DFT results

Task: estimate the HSE06 result for SrFeSbO5 (space group C2/c).
Answer: net magnetic moment 0.0 μB per atom

Q: What does r2SCAN, with independent particles give for Mg2InN (space group P63/mmc)?
A: The film's extinction coefficient k at 193 nm is 1.33 and the film's refractive index n at 193 nm is 0.82.

Task: estimate the r²SCAN result for tetragonal Er5Ni2In (space group I4/mcm, no. 140) (remark: 4f moments left out; the magnetic order is undecided).
Answer: largest atomic moment 0.03 μB, magnetisation 0.02 T, size of the spin polarisation at Fermi level 7 % and lead of parallel spins over the best other order 2 meV per magnetic atom

Task: estimate the r2SCAN with the coupling to phonons result for monoclinic Sr2CaSi2N2 (space group P21/m, no. 11).
Answer: Sommerfeld coefficient γ in r2SCAN 2.99 mJ/(mol K²)